Computed values

Formula & Symmetry & Case & Method & Minimum principal value of the onsite force-constant tensor Φ$_{ii}$ of the oxygen atom [eV/Å²] & on-site force constant of O along the intermediate principal axis [eV/Å²] & O self-force constant along the stiffest principal axis [eV/Å²] \\
\hline
α-Ga2O3 & R-3c & - & DFT-PBEsol & 8.5 & 14.4 & 19.7 \\
aluminium antimonide (AlSb) & - & O atom occupying a Sb lattice site, charge state -1, O relaxed off-center & DFT-r2SCAN & 4.2 & 9.3 & 14.1 \\
aluminium nitride (AlN) & - & O in an interstitial position, in the q = -2 charge state & DFT-r2SCAN & 15.8 & 27.0 & 27.0 \\